Simulation summary

Within vdW-DF-C09, tetragonal Li4Sr3PbN4 [I-42m] (remark: doubtful: the cell and its end members may not have kept one structure) is found to have an energy of mixing ΔE_mix (reference states: LiSrN and LiPbN, both in space group P42/mmc) of -20.97 meV/atom.